Simulation summary

1. orthorhombic O₈P₂Zn₃ in Cmce: hybrid DFT (HSE06) computed direct band gap 5.234 eV
2. Co3Ni5Sn4 in P3m1: DFT (r2SCAN) DOS near EF (about ±0.4 eV) 0.614 states/eV per atom, spin polarisation in the vicinity of the Fermi level -32.94 %, highest spin magnetic moment among all atomic sites 1.600 Bohr magnetons
3. Ti in R-3m, -1.6% uniaxial strain along [1-100]: DFT (PBEsol) DOS near EF (about ±0.2 eV) 1.249 states/eV per atom, mean Fermi velocity ⟨vF⟩ 2.729 10⁵ m/s, strain energy Es 1.814 meV/atom, axial stress under uniaxial loading (tensile positive) -1.966 GPa
4. pyrochlore bismuth tin oxide in Fd3̄m, +2% uniaxial strain along [110]: DFT (PBEsol) median optical transition energy E_med 5.862 eV, strain energy Es 3.002 meV/atom, axial stress under uniaxial loading (tensile positive) 3.710 GPa
5. Ti3Ru in Fm-3m: DFT (PBEsol) DOS near EF (about ±0.2 eV) 1.535 states/eV per atom, mean Fermi velocity ⟨vF⟩ 3.048 10⁵ m/s, spin polarisation in the vicinity of the Fermi level -11.71 %, highest spin magnetic moment among all atomic sites 0.742 Bohr magnetons, relative energy E_rel (reference: Immm structure) 114.9 meV/atom
6. cubic AgScZn₂ in Fm3̄m: WC cell volume per atom 16.0 Å3/atom
7. monoclinic AuPTe in Cm, -1.2% uniaxial strain along [010]: hybrid DFT (HSE06) (remark: doubtful) mean Fermi velocity ⟨vF⟩ 7.844 10⁵ m/s
8. tetragonal CsH₂Rb in P4/mmm: DFT (PBEsol) heat of formation -0.16 eV per atom